Crystal & Theory & Energy from the start [eV] \\
\hline
Si: silicon with 2 B, 1 F and 1 H added, and 1 Si removed, in charge state −1, structure 3e340c & PBEsol & -1.37 \\
Al2O3: the α-Al2O3(0001) surface with 2 Al and 2 F added, and 1 O removed, structure a352d9 & PBEsol & 0.00 \\